Simulation summary

Crystal, Symmetry, Theory, Result
Zr₂CuIn, I4/mmm, r2SCAN, interband ε_2 at 0.5 eV 66; interband ε_2 at 0.75 eV 49; interband ε_2 at 1 eV 41; interband ε_2 at 1.25 eV 27; interband ε_2 at 1.5 eV 20; interband ε_2 at 2 eV 16
SrAu6Ga, R-3m, r2SCAN, shortest Au–Ga distance 2.55 angstrom; shortest Sr–Au distance 3.28 angstrom